Within rev-vdW-DF2, the band of the rock of NH2 bonded to Si (mixed with the rock of CH3 bonded to Si; 2 modes per cell) at the reacting site after the step N-H* + SiMe3(NMe2) → N-SiMe3* + HNMe2 on Si(100)-(2×1), with one NH2 and one H on each dimer, and every NH2 on the same side of the row (1.2 nm² cell) (remark: the product may have lower forms) is found to have an intensity-weighted average harmonic wavenumber of 840 1/cm. A potassium–carbon defect pair (K_i–C_O) in alpha-quartz SiO2 in P3_221 (charge 0, C1 symmetry, local vibrational mode: the 2nd highest of 2, in a phonon gap) was studied in DFT-r2SCAN (remark: its lab check passed, but had no case like this; may lie within the host's longitudinal optical band), where its harmonic vibrational wavenumber equals 909 1/cm, its harmonic vibrational wavenumber after ¹²C → ¹³C isotopic substitution of the defect's C equals 886 1/cm and its harmonic frequency with one ²⁸Si atom 1.84 Å from the defect's C replaced by ³⁰Si equals 905 1/cm.